First-principles data

orthorhombic Y3AlS6 (Cmc21)
functional: G0W0@r2SCAN
computed G0W0 band gap: 3.71 eV

tetragonal MnCoAl2 (I4/mmm)
functional: DFT-r2SCAN
K0: 140 GPa